We ran HSE06 on a (0001)-oriented β-MoSi$_2$ surface (P6$_2$22, No. 180) (11.0 Å film) and found that its work function is 4.1 eV. When MoSi2 (I4/mmm) is measured, the work function is 4.73 eV.